| Formula | Case | Functional | Remark | Result |
|---|---|---|---|---|
| Ru(0001) with adsorbed CH<sub>3</sub>CH<sub>2</sub>CHC | - | RPBE//rev-vdW-DF2 | the same calculation in rev-vdW-DF2 missed its lab check | formation energy (against CH4(g) and H2(g)) 3.65 eV |
| Si* on Mo(110) with 10.7 pre-adsorbed O* per nm² | simulation cell of 1.12 nm² in the surface plane | RPBE//rev-vdW-DF2 | the same calculation in rev-vdW-DF2 missed its lab check on clean surfaces; the layer has a lower arrangement that the search missed | formation energy (against SiH4(g) and H2(g)) -0.09 eV; change in adsorption energy from the clean surface (positive if weaker) 0.80 eV |
| nitrogen substituting for oxygen in amorphous InGaZnO<sub>4</sub> generated with a cooling rate of 270 K/ps | O position, pre-defect bond distances (Å): 1.83 (Ga), 2.02 (Zn), 2.14 (In), 2.21 (In), E<sub>C</sub> − E<sub>F</sub> = 0, ref. ½N<sub>2</sub> and ½O<sub>2</sub> | DFT-r2SCAN | a learned potential made the glass; not checked against measurements, and a related check on crystals missed; a single hole may be bound too weakly; one site in one model | formation energy (charge 0) 4.89 eV |
| EtCp adsorbed on Rh(111) | - | optB88-vdW//rev-vdW-DF2 | the same calculation in rev-vdW-DF2 missed its lab check | formation energy (against CH4(g) and H2(g)) 4.65 eV |